Computed values

- a-SiC0.163 (2.503 g/cm3): r2SCAN+rVV10 (remark: a learned potential made the glass) Cahill-Watson-Pohl minimum thermal conductivity at T = 300 K 1.2 W/(m·K), glass-limit thermal conductivity from Cahill's formula for T ≫ ΘD 1.5 W/(m·K), longitudinal speed of sound 8.12 km s⁻¹, vT 4.73 km s⁻¹